HfTaCoNi in Amm2
functional: DFT-LDA
density of states N(E) averaged over approximately E_F ± 0.2 eV: 0.507 states/eV per atom
⟨v_F⟩: 3.181 10⁵ m/s

Ni₂Co₃Pd in P-6m2, -0.5% (11-20) biaxial strain
functional: hybrid DFT (HSE06)
remark: doubtful: the cell isn't fully relaxed
density of states N(E) averaged over approximately E_F ± 0.2 eV: 0.262 states/eV per atom
degree of spin polarisation around E_F: -15.02 %
largest local spin magnetic moment μ_spin: 2.339 Bohr magnetons
strain energy: -140.8 meV/atom
mean biaxial stress (tension positive): -4.144 GPa